DD-PBE0 on HSE06 geometries gives C_O in monoclinic HfO₂ (P2₁/c) (charge +1, spin 1/2, on the O site with 3 Hf at a mean 2.08 Å, about C1 symmetry, nucleus: Hf with 7 O at 2.04 to 2.24 Å, 3.14 Å from the atom with the most spin) (remark: the isotropic part lacks core polarization) an isotropic ¹⁷⁷Hf hyperfine coupling a of 26.2 MHz and an axial ¹⁷⁷Hf hyperfine coupling b (A∥ = a + 2b) of 1.76 MHz.